Computed values

ωB97M-V//r2SCAN+rVV10 predicts that AlMe2Cl adsorbed on bare amorphous InGaZnO4 (undissociated, 0.86 molecules/nm²) (remark: not checked against measurements; one small patch, and a learned potential made the glass; counts from the monomer, though the vapour can be largely dimers; at best metastable, as a reacted form is lower in r2SCAN+rVV10) has a binding energy to the surface (negative if bound) of -3.05 eV. RPBE//rev-vdW-DF2 predicts that cyclo[CH2CH2CH2CH2CH2]* on Al/Sc-terminated Al3Sc(111) (remark: the same calculation in rev-vdW-DF2 missed its lab check) has a ΔE_ads (negative for stable adsorption) of 0.13 eV and a ΔEf [CH4(g)/H2(g) reference] of 4.23 eV. ωB97M-V//r2SCAN+rVV10 gives HF on α-cristobalite SiO2 (101) with 4.9 Cl per square nanometre (undissociated, 0.61 molecules/nm²) (remark: not checked against measurements) a binding energy to the surface (negative if bound) of -0.24 eV. rev-vdW-DF2//r2SCAN+rVV10 predicts that adsorption system of F2 on hydroxylated TiO2(001) (anatase), 4.7 terminal OH nm^-2 (undissociated, 0.78 molecules/nm²) (remark: not checked against measurements; the real surface's reconstruction is left out; at best metastable, as a reacted form is lower in r2SCAN+rVV10) has a binding energy to the surface (negative if bound) of -0.28 eV. rev-vdW-DF2//r2SCAN+rVV10 gives N2 on the 2×1 reconstructed Si(100) surface terminated by one Cl per dimer atom (undissociated, 0.85 molecules/nm²) (remark: not checked against measurements) a binding energy to the surface (negative if bound) of -0.08 eV. rev-vdW-DF2 predicts that the cyclo[C(CH2CH3)CH2CH2CHCHCH] surface species on molybdenum (110) (remark: this method missed its lab check) has a ΔE_ads (negative for stable adsorption) of -2.69 eV and a ΔEf [CH4(g)/H2(g) reference] of 4.93 eV. r2SCAN+rVV10 gives AsCl3-adsorbed hydroxylated α-Al2O3 (0001) surface, 15.3 bridging OH groups/nm² (undissociated, 0.73 molecules/nm²) (remark: not checked against measurements) a binding energy to the surface (negative if bound) of -0.80 eV. rev-vdW-DF2 predicts that CH3CH2I on the (111) surface of nickel (remark: this method missed its lab check) has a ΔE_ads (negative for stable adsorption) of -1.10 eV and a formation energy E_f with respect to gaseous CH4, HI and H2 of 0.13 eV. RPBE//rev-vdW-DF2 predicts that Al(CH3CH(CH2)CH3)3 adsorbed on Al-terminated θ-CuAl2(001) precovered with 1.1 acac per nm² (1.83 nm² cell, acac: acetylacetonate) (remark: the same calculation in rev-vdW-DF2 missed its lab check on clean surfaces; the surface itself rearranges) has a ΔE_ads (negative for stable adsorption) of 0.72 eV. vdW-DF2 gives adsorbed SiH3(NiPr2) on bare Ta(110) (undissociated, 0.81 molecules/nm²) (remark: the same calculation in r2SCAN+rVV10 missed its lab check; at best metastable, as a reacted form is lower in r2SCAN+rVV10) a binding energy to the surface (negative if bound) of -1.14 eV. r2SCAN+rVV10 gives SiPh(OMe)3 adsorbed on bare Co(0001) (undissociated, 0.68 molecules/nm²) (remark: this method missed its lab check) a binding energy to the surface (negative if bound) of -2.85 eV. ωB97M-V//r2SCAN+rVV10 predicts that HfCl4 on clean GaP(110) (undissociated, 0.80 molecules/nm²) (remark: the same calculation in r2SCAN+rVV10 missed its lab check) has a binding energy to the surface (negative if bound) of -1.55 eV.